Computed values

V₇Al in R-3m, #166, substitutional Zn on the Al site, 1/4 substitution
functional: r²SCAN
ΔE_sub: 0.67 eV

CuAl3 in R-3m, (11-20) surface, 4.2 Å film
functional: GGA-PBEsol
vacuum work function: 4.41 eV

Pd₅HgP in P4/mmm, #123, neutral Pd vacancy (12-fold site), 28 atoms per supercell
functional: r²SCAN
density of electronic states g(E) within roughly 0.4 eV on either side of the Fermi level: 0.380 states/eV per atom

ZnAl₂SeTe₃ in P1, #1
functional: GGA-PBEsol
mean electronic dielectric constant ε∞: 8.232
mean long-wavelength refractive index: 2.869

IrCo₂Ni₂Al₅ (110) surface in P4mm, #99, t_film = 4.1 Å
functional: HSE
magnetic moment per atom: 0.37 μ_B/atom

WSSe in Pnnm, #58
functional: r²SCAN+D3(BJ)
unit-cell edge length a: 5.587 Å
lattice parameter b: 12.81 Å
unit-cell parameter c: 3.234 Å

1T-NbS2 in P-3m1
functional: GFN1-xTB (tight binding)
remark: doubtful: it relaxed to a cell whose proportions differ from the given one's by over 8%
density of electronic states g(E) within roughly 0.4 eV on either side of the Fermi level: 0.934 states/eV per atom

TiMnO4 in I-4m2, Fe substituting for Mn, 1 in 5
functional: rSCAN
total spin magnetic moment of the cell: 16 Bohr magnetons
largest on-site spin moment: 3.308 Bohr magnetons

ordered CdS₀.₆Se₀.₂Te₀.₂ (100) surface in Imm2, #44, t_film = 4.3 Å
functional: GGA-PBEsol
γ_surf: 0.30 J m⁻²

PtTaNbS4Se2 in Cm
functional: HSE06+D3(BJ)
density of electronic states g(E) within roughly 0.4 eV on either side of the Fermi level: 0.115 states/eV per atom
E_mix (ref. PtNb₂S₄Se₂ and PtTa₂S₄Se₂, both C2/m): -0.054 meV atom⁻¹

HfZr₃CN₃ in P4mm, #99
functional: HSE12
density of electronic states g(E) within roughly 0.4 eV on either side of the Fermi level: 0.234 states/eV per atom

ZrTi4Mn in C2/m
functional: r²SCAN+rVV10
formation energy per atom: -0.02 eV per atom

Mo₄Co₃NiGe₄ in Pm, #6
functional: PET-OMat-S (machine-learned potential)
formation energy per atom: -0.17 eV per atom

ordered CsAu₂As₀.₅P₀.₅ in Amm2, #38
functional: TPSS
formation energy per atom: -0.29 eV per atom

RbAuC₂ in P4/mmm, #123
functional: LC-ωPBE+SOC
calculated maximum gap around the Fermi energy: 7.393 eV
calculated energy gap between occupied and unoccupied states: 7.393 eV

Fr2CuF6 in Fm-3m
functional: GGA-PBEsol
density of electronic states g(E) within roughly 0.4 eV on either side of the Fermi level: 0.341 states/eV per atom
spin polarisation of the electronic states near the Fermi level: 82.94 %
largest on-site spin moment: 0.498 Bohr magnetons

Ge4SeTe3 in Cm, As substituting for Te (site 2 of 2), 1 in 9
functional: TPSS
remark: doubtful: it includes the strain energy of another functional's geometry
ΔE_sub: 0.50 eV

Pt₅Sn in Cmmm, #65
functional: r²SCAN+SOC
formation energy per atom: -0.20 eV per atom

ZrVPt6 in P4/mmm, neutral Zr vacancy, 32-atom cell, from the pure elements
functional: GGA-PBEsol
E_f: 3.96 eV

In₂Cu₂Sn (001) surface in C2/c, #15, t_film = 5.7 Å
functional: r²SCAN
vacuum work function: 4.37 eV

KBiS2 in P-3m1, (10-10) surface, 7.0 Å film
functional: r²SCAN
E_vac − E_CBM: 3.36 eV

ReO2F3 in P21/c, W substituting for Re, 1 in 8
functional: r²SCANh
remark: doubtful
calculated maximum gap around the Fermi energy: 2.963 eV

CuGe₂P₃ in Imm2, #44, neutral P self-interstitial, supercell size: 30 atoms, reference: pure elements
functional: HSE
remark: doubtful: it includes the strain energy of another functional's geometry
E_f: 3.29 eV

PtTiNb₂S₈ in P3m1, #156, neutral S self-interstitial, 36 atoms per supercell
functional: GGA-PBEsol
density of electronic states g(E) within roughly 0.4 eV on either side of the Fermi level: 0.376 states/eV per atom

Nb₃Co in Pm-3n, #223, neutral Co vacancy, 32-atom supercell, Nb-rich conditions
functional: r²SCAN
E_f: 3.35 eV

Pt₄Pd₃Al in C2/m, #12, substitutional Tl on the Al site, 1/4 substitution
functional: r²SCAN
ΔE_sub: 2.80 eV

Mg₄LaGa₃ in P4/mmm, #123, neutral Ga vacancy (9-fold site), supercell size: 32 atoms, reference: pure elements
functional: LDA
remark: doubtful: it includes the strain energy of another functional's geometry
E_f: 1.90 eV

Cr2MnZnF8 in C2/m
functional: MACE-MPA-0 (machine-learned potential)
remark: not the ground state; without LO-TO splitting
maximum zone-center phonon frequency (no LO-TO splitting): 489 1/cm

Zr5Te4 in I4/m, N substituting for Te, 1 in 12
functional: vdW-DF-C09
density of electronic states g(E) within roughly 0.4 eV on either side of the Fermi level: 0.672 states/eV per atom

Cd5HgS3Se3 in P3m1, neutral Se vacancy (next to 3 Cd and 1 Hg), 48-atom cell, from the pure elements
functional: PET-OMAD-S (machine-learned potential)
E_f: 1.86 eV

Na₂ZnO₂ in P2₁/c, #14
functional: DD-RSH-CAM
calculated maximum gap around the Fermi energy: 5.010 eV
calculated energy gap between occupied and unoccupied states: 5.010 eV

MgYPd (10-10) surface in P-62m, #189, t_film = 19.2 Å
functional: GAM
vacuum work function: 3.02 eV